Simulation summary

| Formula | Space group | Theory | Remark | Theoretical exciton binding energy Eb accounted for in the optical band gap [eV] |
|---|---|---|---|---|
| Be1 Te2 Zn1 | I-42d | the Wannier-Mott model (on r²SCAN's masses and permittivity) | by the Wannier-Mott model | 0.07 |
| Al1 Cd1 Sb1 Te1 | R3m | the Wannier-Mott model (on r²SCAN's masses and permittivity) | by the Wannier-Mott model | 0.01 |
| KLi2As | Pmmn | the Wannier-Mott model (on r²SCAN's masses and permittivity) | by the Wannier-Mott model | 0.08 |
| spinel ZnIn2O4 | - | the Wannier-Mott model (on r²SCAN's masses and permittivity) | by the Wannier-Mott model | 0.15 |
| Be1 S5 Zn4 | I-4 | the Wannier-Mott model (on r²SCAN's masses and permittivity) | by the Wannier-Mott model | 0.07 |
| AgZnInTe3 | Cm | the Wannier-Mott model (on r²SCAN's masses and permittivity) | by the Wannier-Mott model | 0.01 |
| Li1 Se2 Sn1 | Cm | the Wannier-Mott model (on r²SCAN's masses and permittivity) | by the Wannier-Mott model | 0.06 |
| Ga4 Se7 Sr1 | Pmn21 | the Wannier-Mott model (on r²SCAN's masses and permittivity) | by the Wannier-Mott model | 0.07 |
| Ba1 Ga4 Se7 | Pc | the Wannier-Mott model (on r²SCAN's masses and permittivity) | by the Wannier-Mott model | 0.05 |
| Ba2 Sr1 Te7 Th1 | Imm2 | the Wannier-Mott model (on r²SCAN's masses and permittivity) | by the Wannier-Mott model | 0.04 |